{"compound": "FeSn(BO3)2", "space_group": "P-1", "method": "r2SCAN+U and HSE06", "strongest infrared line [cm-1]": 1246, "strongest infrared line's intensity [km/mol]": 2724, "total infrared intensity [km/mol]": 8195, "highest polar longitudinal frequency [cm-1]": 1407}
{"compound": "titanium tungsten oxide Ti3W2O12", "space_group": "Pbcn, #60", "method": "r²SCAN", "strongest infrared line [cm-1]": 609, "strongest infrared line's intensity [km/mol]": 10097, "total infrared intensity [km/mol]": 45665, "highest polar longitudinal frequency [cm-1]": 1041}
{"compound": "magnesium indium titanium sulfide MgInTiS4", "space_group": "Imma, #74", "method": "r2SCAN+U and HSE06", "strongest infrared line [cm-1]": 218, "strongest infrared line's intensity [km/mol]": 543, "total infrared intensity [km/mol]": 3459, "highest polar longitudinal frequency [cm-1]": 406}
{"compound": "gallium aluminum phosphide Ga3AlP4", "space_group": "P-43m, #215", "method": "r²SCAN", "strongest infrared line [cm-1]": 353, "strongest infrared line's intensity [km/mol]": 1457, "total infrared intensity [km/mol]": 2902, "highest polar longitudinal frequency [cm-1]": 457}
{"compound": "Ge2SiAs3", "space_group": "C2/m", "method": "r2SCAN+rVV10 and r2SCAN", "strongest infrared line [cm-1]": 351, "strongest infrared line's intensity [km/mol]": 142, "total infrared intensity [km/mol]": 437, "highest polar longitudinal frequency [cm-1]": 429}
{"compound": "rubidium vanadium bromide RbVBr3", "space_group": "P6_3/mmc, #194", "method": "r2SCAN+U+rVV10 and HSE06", "strongest infrared line [cm-1]": 212, "strongest infrared line's intensity [km/mol]": 120, "total infrared intensity [km/mol]": 316, "highest polar longitudinal frequency [cm-1]": 261}
{"compound": "Al5 C3 N1", "space_group": "P6_3/mmc, #194", "method": "r²SCAN", "strongest infrared line [cm-1]": 759, "strongest infrared line's intensity [km/mol]": 3548, "total infrared intensity [km/mol]": 13581, "highest polar longitudinal frequency [cm-1]": 893}
{"compound": "ReOF4 (rhenium(VI) oxytetrafluoride)", "space_group": "C2/c, #15", "method": "r2SCAN+rVV10 and HSE06", "strongest infrared line [cm-1]": 662, "strongest infrared line's intensity [km/mol]": 191, "total infrared intensity [km/mol]": 1225, "highest polar longitudinal frequency [cm-1]": 1132}
{"compound": "Mg2ScNbO6", "space_group": "R3", "method": "r²SCAN", "strongest infrared line [cm-1]": 407, "strongest infrared line's intensity [km/mol]": 1591, "total infrared intensity [km/mol]": 11476, "highest polar longitudinal frequency [cm-1]": 791}
{"compound": "lead lanthanum vanadium oxide PbLa3VO8", "space_group": "Cmcm, #63", "method": "r²SCAN", "strongest infrared line [cm-1]": 789, "strongest infrared line's intensity [km/mol]": 1863, "total infrared intensity [km/mol]": 11817, "highest polar longitudinal frequency [cm-1]": 874}
{"compound": "Al2 Ge1 Te1", "space_group": "I-42d, #122", "method": "r2SCAN+rVV10 and r2SCAN", "strongest infrared line [cm-1]": 298, "strongest infrared line's intensity [km/mol]": 378, "total infrared intensity [km/mol]": 1170, "highest polar longitudinal frequency [cm-1]": 404}
{"compound": "lithium yttrium selenide LiYSe2", "space_group": "R-3m, #166", "method": "r²SCAN", "strongest infrared line [cm-1]": 154, "strongest infrared line's intensity [km/mol]": 1180, "total infrared intensity [km/mol]": 1758, "highest polar longitudinal frequency [cm-1]": 313}
{"compound": "Se1 Te4 Zn5", "space_group": "P3m1, #156", "method": "r2SCAN+rVV10 and r2SCAN", "strongest infrared line [cm-1]": 188, "strongest infrared line's intensity [km/mol]": 510, "total infrared intensity [km/mol]": 1395, "highest polar longitudinal frequency [cm-1]": 232}
{"compound": "N2 S1 Th2", "space_group": "P-3m1, #164", "method": "r²SCAN", "strongest infrared line [cm-1]": 365, "strongest infrared line's intensity [km/mol]": 4693, "total infrared intensity [km/mol]": 7705, "highest polar longitudinal frequency [cm-1]": 609}
{"compound": "zinc iron tin oxide ZnFeSnO4", "space_group": "Imma, #74", "method": "r2SCAN+U and HSE06", "strongest infrared line [cm-1]": 390, "strongest infrared line's intensity [km/mol]": 1431, "total infrared intensity [km/mol]": 4002, "highest polar longitudinal frequency [cm-1]": 662}
{"compound": "Ba1 Ga2 Se6 Si1", "space_group": "P1, #1", "method": "r2SCAN+rVV10 and r2SCAN", "strongest infrared line [cm-1]": 426, "strongest infrared line's intensity [km/mol]": 350, "total infrared intensity [km/mol]": 2293, "highest polar longitudinal frequency [cm-1]": 447}
{"compound": "hexagonal indium zinc sulfide", "space_group": "P-3m1, #164", "method": "r2SCAN+rVV10 and r2SCAN", "strongest infrared line [cm-1]": 246, "strongest infrared line's intensity [km/mol]": 677, "total infrared intensity [km/mol]": 2086, "highest polar longitudinal frequency [cm-1]": 397}
{"compound": "silver aluminum fluoride Ag4AlF7", "space_group": "C2/m, #12", "method": "r²SCAN", "strongest infrared line [cm-1]": 311, "strongest infrared line's intensity [km/mol]": 702, "total infrared intensity [km/mol]": 2811, "highest polar longitudinal frequency [cm-1]": 684}
{"compound": "In2 S2 Se1 Si1", "space_group": "P-1, #2", "method": "r2SCAN+rVV10 and r2SCAN", "strongest infrared line [cm-1]": 446, "strongest infrared line's intensity [km/mol]": 622, "total infrared intensity [km/mol]": 2231, "highest polar longitudinal frequency [cm-1]": 546}
{"compound": "Rb2 S5 Si2", "space_group": "C2/c, #15", "method": "r2SCAN+rVV10 and r2SCAN", "strongest infrared line [cm-1]": 525, "strongest infrared line's intensity [km/mol]": 382, "total infrared intensity [km/mol]": 2293, "highest polar longitudinal frequency [cm-1]": 643}
{"compound": "C2 Gd1 K1 O6", "space_group": "C2/c, #15", "method": "r2SCAN and HSE06", "strongest infrared line [cm-1]": 1518, "strongest infrared line's intensity [km/mol]": 2907, "total infrared intensity [km/mol]": 8406, "highest polar longitudinal frequency [cm-1]": 1650}
{"compound": "Ge2 La6 Mg1 Se14", "space_group": "P3, #143", "method": "r2SCAN+rVV10 and r2SCAN", "strongest infrared line [cm-1]": 167, "strongest infrared line's intensity [km/mol]": 1398, "total infrared intensity [km/mol]": 6559, "highest polar longitudinal frequency [cm-1]": 310}
{"compound": "Li2B2O4(OH)4", "space_group": "P21/c", "method": "r2SCAN+rVV10 and r2SCAN", "strongest infrared line [cm-1]": 3434, "strongest infrared line's intensity [km/mol]": 3842, "total infrared intensity [km/mol]": 11638, "highest polar longitudinal frequency [cm-1]": 3593}
{"compound": "strontium vanadium oxide SrV3O8", "space_group": "C2/m, #12", "method": "r2SCAN+U and HSE06", "strongest infrared line [cm-1]": 719, "strongest infrared line's intensity [km/mol]": 4000, "total infrared intensity [km/mol]": 18743, "highest polar longitudinal frequency [cm-1]": 1003}
{"compound": "B1 H10 Li4 N3", "space_group": "I2_13, #199", "method": "r²SCAN", "strongest infrared line [cm-1]": 387, "strongest infrared line's intensity [km/mol]": 1036, "total infrared intensity [km/mol]": 4906, "highest polar longitudinal frequency [cm-1]": 3496}
{"compound": "O6 Pr1 Sb1 Sr2", "space_group": "P2_1/c, #14", "method": "r²SCAN", "strongest infrared line [cm-1]": 354, "strongest infrared line's intensity [km/mol]": 975, "total infrared intensity [km/mol]": 7985, "highest polar longitudinal frequency [cm-1]": 689}
{"compound": "Cu1 O10 P2 Ti2", "space_group": "P2_1/c, #14", "method": "r2SCAN and HSE06", "strongest infrared line [cm-1]": 684, "strongest infrared line's intensity [km/mol]": 3518, "total infrared intensity [km/mol]": 20331, "highest polar longitudinal frequency [cm-1]": 1231}
{"compound": "yttrium bismuth oxide YBiO4", "space_group": "P2_1/c, #14", "method": "r²SCAN", "strongest infrared line [cm-1]": 401, "strongest infrared line's intensity [km/mol]": 693, "total infrared intensity [km/mol]": 4951, "highest polar longitudinal frequency [cm-1]": 678}
{"compound": "barium neodymium palladium oxide BaNd2PdO5", "space_group": "P4/mbm, #127", "method": "r²SCAN", "strongest infrared line [cm-1]": 582, "strongest infrared line's intensity [km/mol]": 1479, "total infrared intensity [km/mol]": 7193, "highest polar longitudinal frequency [cm-1]": 685}
{"compound": "H1 K1 O10 P3 Y1", "space_group": "P-1, #2", "method": "r²SCAN", "strongest infrared line [cm-1]": 2761, "strongest infrared line's intensity [km/mol]": 4232, "total infrared intensity [km/mol]": 14640, "highest polar longitudinal frequency [cm-1]": 2836}
{"compound": "Cs2MoS4 (caesium tetrathiomolybdate)", "space_group": "Pnma, #62", "method": "r2SCAN+rVV10 and r2SCAN", "strongest infrared line [cm-1]": 484, "strongest infrared line's intensity [km/mol]": 398, "total infrared intensity [km/mol]": 1281, "highest polar longitudinal frequency [cm-1]": 509}
{"compound": "chalcopyrite lithium indium ditelluride", "method": "r2SCAN+rVV10 and r2SCAN", "strongest infrared line [cm-1]": 316, "strongest infrared line's intensity [km/mol]": 343, "total infrared intensity [km/mol]": 766, "highest polar longitudinal frequency [cm-1]": 334}